1. Ba₂ZnO₂Se [P4/mmm, No. 123]: PBE net moment 0.0 μB/atom